Simulation summary

AgGeSiAsP2 (P1) by optB86b-vdW -> average DOS within approximately ±0.4 eV of the Fermi level 0.173 states/eV per atom
Zr3SnSTe7 (P3m1), -3.6% biaxial strain in the (0001) plane by rVV10 -> average DOS within approximately ±0.4 eV of the Fermi level 0.472 states/eV per atom, strain energy E_s 20.17 meV atom⁻¹, average in-plane stress (σ_xx + σ_yy)/2 (tensile > 0) -2.786 GPa
NbZrTa8 (P-1) by LDA -> average DOS within approximately ±0.4 eV of the Fermi level 1.434 states/eV per atom
TaNb2ZrS8 (P3m1) by r2SCAN (remark: doubtful: the cells may be in different spin or electronic states, so their differences needn't come from the stated change) -> average DOS within approximately ±0.4 eV of the Fermi level 0.533 states/eV per atom
Cd2Au2La (Fmmm) by OFR2 -> average DOS within approximately ±0.4 eV of the Fermi level 0.526 states/eV per atom
HgSnS2 (P4/mmm) by HSE06 -> average DOS within approximately ±0.4 eV of the Fermi level 0.184 states/eV per atom
Nb4TaTiN6 (P-6m2) by GAM -> average DOS within approximately ±0.4 eV of the Fermi level 0.297 states/eV per atom
Ir3Mn (P4/mmm), +2.25% biaxial strain in the (110) plane, other dimensions held by LDA (remark: not the ground state) -> average DOS within approximately ±0.4 eV of the Fermi level 1.089 states/eV per atom, largest single-site spin moment (m_max) 2.206 μ_B
TaSe2 (P-6m2), -2% biaxial strain in the (0001) plane by LDA -> average DOS within approximately ±0.4 eV of the Fermi level 0.665 states/eV per atom
Bi3Rh4Mn4Sb (P-43m) by r2SCAN+rVV10 -> average DOS within approximately ±0.4 eV of the Fermi level 0.620 states/eV per atom, spin polarization near the Fermi level 1.08 %, largest single-site spin moment (m_max) 4.176 μ_B, mixing enthalpy with respect to F-43m MnRhSb and F-43m MnRhBi 0.428 meV atom⁻¹
Sn3Nb4Sc4Ge (I4mm) by HSE06 -> average DOS within approximately ±0.4 eV of the Fermi level 0.657 states/eV per atom
Al8Sc3Ba (P3m1) by SCAN -> average DOS within approximately ±0.4 eV of the Fermi level 0.555 states/eV per atom
ZnAgCd2Sr (Fmm2) by PBEsol -> average DOS within approximately ±0.4 eV of the Fermi level 0.515 states/eV per atom, max. Γ phonon freq. (computed cell) 189.6 cm-1
Au2Pt (P-3m1) by PBEsol -> average DOS within approximately ±0.4 eV of the Fermi level 0.428 states/eV per atom, max. Γ phonon freq. (computed cell) 172.4 cm-1
AgCuGe4P6 (Cm) by vdW-DF2 -> average DOS within approximately ±0.4 eV of the Fermi level 0.174 states/eV per atom, mixing enthalpy with respect to Imm2 CuGe2P3 and Imm2 AgGe2P3 7.001 meV atom⁻¹
ordered Ti3Te1.5Se0.5 (Amm2) by r2SCAN+D3(BJ) -> average DOS within approximately ±0.4 eV of the Fermi level 0.706 states/eV per atom, max. Γ phonon freq. (computed cell) 319.7 cm-1, mixing enthalpy with respect to I4/mmm Ti3Te2 and I4/mmm Ti3Se2 8.234 meV atom⁻¹